Simulation summary

We ran r²SCAN on Al-decorated Σ3 (112)[1-10] coherent twin boundary of bcc Mo (substituting for Mo, 8.22 solute atoms per nm²) (remark: the solute's site lies off the boundary plane) and found that its shortest Al-Mo distance is 2.67 Å, its shortest Al-Al distance is 2.73 Å, its Bader charge of the Al solute is 0.98 e and its expansion normal to the boundary, relative to the clean one is -0.07 Å.